Calculated properties

reaction Mo(CH2CHCH2)Cp(CO)2* + H* → Mo(CH2CHCH2)(CO)2* + CpH* on Mo(110) precovered with 4.6 H per nm², slab cell with a surface area of 1.75 nm² | optB88-vdW//rev-vdW-DF2 (remark: the same calculation in rev-vdW-DF2 missed its lab check on clean surfaces' barriers; a bond is so stretched that an adsorbate may be little more than its pieces; an adsorbed state may be short-lived; the barrier may be far too high, as the path may not begin at the reactant's lowest pose; the barrier may be too low, as DFT didn't follow the whole path; DFT didn't follow the whole path) | ETS − EIS, with the reactants adsorbed separately as the initial state 2.87 eV
Al(C2H5)3Br* + TiBr3* -> Al(C2H5)2Br* + Ti(C2H5)Br3* on Al-terminated Al3Ti (110) | RPBE//rev-vdW-DF2 (remark: the program warned about an electronic state; the barrier may be too low, as DFT didn't follow the whole path; a reactant or product has no intact minimum) | ETS − EIS, with the reactants adsorbed separately as the initial state 0.73 eV
surface step CHCHCCHO* + O* → CHCHCCO* + OH* on the (111) face of iridium | rev-vdW-DF2 (remark: this method missed its lab check) | ETS − EIS, with the reactants adsorbed separately as the initial state 1.91 eV
surface step CoCl2* + Zn* → CoCl* + ZnCl* on the (0001) face of cobalt | RPBE//rev-vdW-DF2 (remark: the saddle is only one stage's, and another may be higher; DFT didn't follow the whole path; the saddle is mainly another motion than the bond's breaking; the top lies below the separated reactants or products) | ETS − EIS, with the reactants adsorbed separately as the initial state -0.04 eV
surface step CH3CH* + O* → CH3C* + OH* on the (111) face of copper | RPBE//rev-vdW-DF2 | ETS − EIS, with the reactants adsorbed separately as the initial state 0.92 eV
surface step CH3N(C)CH2CNCH3* + O* → CH3N(C)CH2CNCH2* + OH* on the (111) face of nickel | rev-vdW-DF2 (remark: this method missed its lab check) | ETS − EIS, with the reactants adsorbed separately as the initial state 1.19 eV
the reaction CH3C(C)C(C)CH2* + O* → CH2C(C)C(C)CH2* + OH* on Ru(0001) | optB88-vdW//rev-vdW-DF2 (remark: the same calculation in rev-vdW-DF2 missed its lab check) | ETS − EIS, with the reactants adsorbed separately as the initial state 1.63 eV
Al(CH3)3* + RuCl4* -> Al(CH3)3Cl* + RuCl3* on Al-terminated RuAl (100) | RPBE//rev-vdW-DF2 (remark: close to its periodic image, so may depend on the cell's size; further bonds break past the saddle) | ETS − EIS, with the reactants adsorbed separately as the initial state 0.98 eV
reaction ScCp3* + H* → ScCp2* + CpH* on Al/Sc-terminated Al3Sc(111) | optB88-vdW//rev-vdW-DF2 (remark: the same calculation in rev-vdW-DF2 missed its lab check; only an estimate, as no saddle converged) | ETS − EIS, with the reactants adsorbed separately as the initial state 1.80 eV
CoCl2* + SiI3* -> CoCl* + SiClI3* on Si-terminated CoSi2 (111) | optB88-vdW//rev-vdW-DF2 (remark: the same calculation in rev-vdW-DF2 missed its lab check; further bonds break past the saddle) | ETS − EIS, with the reactants adsorbed separately as the initial state 0.82 eV
reaction Ni(Cp)* + H* → Ni* + CpH* on Ni-terminated δ-Ni2Si(100) (axes b < a < c) | RPBE//rev-vdW-DF2 (remark: the saddle is only one stage's, and another may be higher; DFT didn't follow the whole path) | ETS − EIS, with the reactants adsorbed separately as the initial state 0.68 eV
the reaction TiBr2* + H* → TiBr* + HBr* on Si-terminated TiSi(210) (axes b < c < a) | optB88-vdW//rev-vdW-DF2 (remark: the same calculation in rev-vdW-DF2 missed its lab check; the saddle is mainly another motion than the bond's breaking) | ETS − EIS, with the reactants adsorbed separately as the initial state 2.57 eV
Langmuir–Hinshelwood reaction between C6H6* and O* giving cyclo[CCHCHCHCHCH]* and OH* on W(110) | optB88-vdW//rev-vdW-DF2 (remark: the same calculation in rev-vdW-DF2 missed its lab check) | ETS − EIS, with the reactants adsorbed separately as the initial state 1.54 eV
reaction SiN(CH3)2* + H* → HN(CH3)2* + Si* on Si-terminated MnP-type RhSi(011) (axes b < a < c) | rev-vdW-DF2 (remark: this method missed its lab check; only an estimate, as no saddle converged) | ETS − EIS, with the reactants adsorbed separately as the initial state 0.77 eV
reaction Rh(acac)(CO)2* + O* → Rh(CO)2* + CH3C(O)2CHC(CH3)O* on Rh(111), acac: acetylacetonate | rev-vdW-DF2 (remark: this method missed its lab check; the saddle is only one stage's, and another may be higher; DFT didn't follow the whole path) | ETS − EIS, with the reactants adsorbed separately as the initial state 1.66 eV
conversion of PtCl2* + H* into PtCl* + HCl* on the Si-terminated PtSi(011) slab (bulk cell with b < a < c) | rev-vdW-DF2 (remark: this method missed its lab check; the saddle is only one stage's, and another may be higher; DFT didn't follow the whole path) | ETS − EIS, with the reactants adsorbed separately as the initial state 1.50 eV
the reaction Ti(NH2)Cl2* + H* → Ti(NH2)Cl* + HCl* on N/Ti-terminated TiN(100) | rev-vdW-DF2 (remark: this method missed its lab check; only an estimate, as no saddle converged; a reactant or product has no intact minimum) | ETS − EIS, with the reactants adsorbed separately as the initial state 2.07 eV
surface reaction Al(N(CH3)2)2(ads) + TaI5(ads) → Al(N(CH3)2)2I(ads) + TaI4(ads) on Al-terminated Al3Ta(110) | optB88-vdW//rev-vdW-DF2 (remark: the same calculation in rev-vdW-DF2 missed its lab check; the top lies below the separated reactants or products) | ETS − EIS, with the reactants adsorbed separately as the initial state -0.12 eV
reaction Co(CH3CH(CH2)CH3)(tmeda)Cl* + H* → Co(tmeda)Cl* + CH3CH(CH3)CH3* on Al/Co-terminated CoAl(110), tmeda: tetramethylethylenediamine | r2SCAN+rVV10//rev-vdW-DF2 (remark: the same calculation in rev-vdW-DF2 missed its lab check; a bond is so stretched that an adsorbate may be little more than its pieces; the energy of spin polarization is rev-vdW-DF2's; may be too high, as its change with spin is borrowed; the barrier may be far too high, as the path may not begin at the reactant's lowest pose; the path may not begin at the reactant's pose; the slab's lower magnetic state isn't used; further bonds break past the saddle) | ETS − EIS, with the reactants adsorbed separately as the initial state 1.22 eV
reaction TiBr4* + SiH3* → TiBr3* + SiH3Br* on Si-terminated C49-TiSi2(021) (axes a < c < b) | r2SCAN+rVV10//rev-vdW-DF2 (remark: the same calculation in rev-vdW-DF2 missed its lab check; the barrier may be too low, as DFT didn't follow the whole path; a lower minimum lies just before the saddle; DFT didn't follow the whole path) | ETS − EIS, with the reactants adsorbed separately as the initial state 0.82 eV